Computed values

* hydrogenated a-Si containing 10 atomic percent hydrogen (represented by H12Si108), reaction Si-Si + NH3 → Si-NH2 + H-Si of one molecule with one Si-Si bond, at one 2.45 Å bond picked for a low product, with the attacked Si bonded to 1 H and 3 Si, and the leaving Si to 4 Si at angles of 109°, 119° and 122° to the bond, at the transition state: r²SCAN+rVV10 (remark: a learned potential made the glass; the highest of 2 saddles) Bader charge of the attacked Si 0.84 e, Bader charge of the leaving Si 0.29 e, Bader charge of the molecule's N -1.51 e, Bader charge of the transferred H 0.17 e
* a-InGaZnO4 cooled at a rate of 3 × 10¹² K/s, Zn atom (bonded to 4 O at 1.94 to 2.01 Å), defect-free quenched configuration #4: HSE06 on r²SCAN geometries (remark: such values missed their lab check; a learned potential made the glass) quadrupole coupling C_Q of ⁶⁷Zn 18.0 MHz
* an O vacancy near the interface of amorphous HfO2 on amorphous InGaZnO4, 5.2 Å into the amorphous InGaZnO4 from interface 2, at a site bonded to 1 Ga + 2 In, Fermi level at the VBM of amorphous InGaZnO4, against O2 molecules: r2SCAN (remark: one site in one model; includes a wider rearrangement of the stack; not converged with the cell's size; not checked against measurements) formation energy (charge +1) 2.55 eV
* N2 on an a-Al2O3 slab with a surface density of 7.2 F per nm², molecular adsorption, coverage 0.90 nm⁻²: rev-vdW-DF2//r²SCAN+rVV10 (remark: not checked against measurements; one small patch, and a learned potential made the glass; the surface is metastable, as it has a lower form) adsorption energy (negative if bound) -0.34 eV
* 4H-SiC [P63mc], Si antisite on the C site, 4H polytype, charge 0, on the C site with 4 Si at 1.89 Å, atom: C with 4 Si at 1.89 to 1.90 Å, 5.0 Å from the defect: PBEsol ΔSCF on r²SCAN geometries (remark: such values missed their lab check) core-level C 1s binding-energy shift (relative to the same site in the perfect crystal) 0.07 eV, core-level C 1s binding-energy shift (relative to the mean over C's sites in the perfect crystal) 0.10 eV
* In2O3 in the amorphous state, O atom (bonded to 4 In; 3.98 Å from the defect) at an O vacancy (charge +2; the missing O was bonded to 3 In; nearest metals In at 2.5 Å, In at 2.7 Å, In at 2.8 Å, In at 2.9 Å and In at 3.6 Å): LAK on r²SCAN geometries (remark: such values missed their lab check; a learned potential made the glass) quadrupole coupling C_Q of ¹⁷O 1.56 MHz
* the gas-phase dissociative electron attachment e⁻ + SiH2(OSiH3) → SiH2⁻ + SiH3O: r²SCAN-D4//ωB97X-D3(BJ) (remark: not checked against measurements) thermochemical threshold energy at 0 K 3.23 eV
* ionizing collision of an electron with a free TaFCl2 molecule producing TaFCl + Cl⁺ + 2e: B2GP-PLYP-D3(BJ)//ωB97X-D3(BJ) (remark: not checked against measurements; a ground state's spin is unsure) thermochemical threshold energy at 0 K 17.80 eV
* gas-phase electron-impact dissociative ionization e + LaCl2(NCO) → LaCl2⁺ + NCO + 2e: r²SCAN-D4//ωB97X-D3(BJ) (remark: not checked against measurements) thermochemical threshold energy at 0 K 11.01 eV
* amorphous HfO2 after Br-for-OH substitution at 6.7 nm⁻², from an initial OH coverage of 6.7 nm⁻², 1.20 nm² slab cell: r²SCAN+rVV10 (remark: a rebuilt layer, which a real surface needn't reach; from a provisional projection; one patch of a glass that a learned potential made) mean Br-Hf ICOHP (added Br bonded to 2 Hf) -2.94 eV, mean Br-Hf bond order ICOBI (added Br bonded to 2 Hf) 0.51
* a-SiO2 (4.1 OH/nm²), bis(ethylcyclopentadienyl)ruthenium adsorbed on a full inhibitor layer of acetylacetone (enol) (bound by Hacac → C5H7O2* + H*; 0.7 per nm²), in-plane cell area 1.45 nm²: r²SCAN+rVV10 (remark: one patch of a glass that a learned potential made; the slab has a lower form) shortest distance from the molecule's Ru to the surface's H 2.54 Å, height of the precursor's Ru above the undisturbed layer's top heavy atom -1.3 Å, net Bader charge of the adsorbed molecule 0.08 e
* model ruthenium native oxide, disordered RuO2 on Ru(0001), OH density 3.8 per nm², reaction O-H* + Ru(tmm)(CO)3 → O-Ru(CO)3(tmm·H)* (Ru(tmm)(CO)3 = tricarbonyl(trimethylenemethane)ruthenium) at a full inhibitor layer of (dimethylamino)trimethylsilane (bound by SiMe3(NMe2) + H* → SiC3H9* + C2H7N; 2.5 per nm²), less one molecule per cell,, in-plane cell area 1.57 nm²: r²SCAN+rVV10 (remark: one patch of a glass that a learned potential made; other bonds change too) Bader charge of the reacting O atom at the transition state -0.92 e, Bader charge of the reacting H atom at the transition state 0.36 e, Bader charge of the reacting Ru atom at the transition state 0.85 e, Bader charge of the reacting C atom at the transition state -0.26 e
* adatom of Au on free-standing monolayer MoS2 (2H) under 2% biaxial compression: HSE06 (remark: such values missed their lab check) transition level above valence band (+1/0) 0.63 eV, transition level below conduction band (+1/0) 1.87 eV, transition level relative to the vacuum level (+1/0) -5.65 eV, transition level above valence band (0/-1) 2.22 eV, transition level below conduction band (0/-1) 0.28 eV, transition level relative to the vacuum level (0/-1) -4.06 eV
* bare Mo(110) slab, reaction MoCl5 → MoCl4* + Cl* at a full inhibitor layer of hexafluoroacetylacetone (enol) (bound by Hhfac → C5HO2F6* + ½ H2; 2.6 per nm²), 1.54 nm² supercell, gas pressure 10 Pa: transition-state theory on rev-vdW-DF2//r²SCAN+rVV10 (remark: not checked against measurements; from a constrained structure, not a true saddle; the top may be a constrained point on the way into the layer; with estimated vibrations) Arrhenius activation energy of the reaction from the adsorbed state (400 °C) 1.03 eV, log10 of the rate constant of the reaction from the adsorbed state in s⁻¹ (400 °C) 4.5, log10 of the forward rate per site in s⁻¹, ignoring the reverse reaction (400 °C) -6.2
* antipolar orthorhombic (Pbca) ZrO2 with uncompensated vacancies on 3.12% of the O sites, stress-free, Zr32O62 cell: r²SCAN+rVV10 volume per cation site 33.52 Å³
* fluorinated ZnO(10-10) (wurtzite, rearranged, with F) + 4.5 adsorbed HF per nm², 1.34 nm² slab cell: r²SCAN+rVV10 (remark: a rebuilt layer, which a real surface needn't reach; from a provisional projection) mean ICOHP of the intact back bonds to Zn before the modification (surface O bonded to 1 H of the added atoms) -2.25 eV, mean ICOHP of the intact back bonds to Zn after the modification (surface O bonded to 1 H of the added atoms) -1.69 eV